Calculated properties

1. Sr₇CaMnTi₇O₂₄(101̄1) in R3m: r2SCAN+U+rVV10 surface energy γ 1.43 J/m^2
2. SrMg₁₇Zn₁₈Se₁₈S₁₈(112̄0) in P3m1: DFT (r2SCAN) surface energy γ 0.50 J/m^2
3. SrPrCuSe3 in Pnma, (101) surface: DFT (r2SCAN) surface energy γ 0.51 J/m^2
4. K3Ca2F7 in I4/mmm, (001) surface: r2SCAN+rVV10 surface energy γ 0.37 J/m^2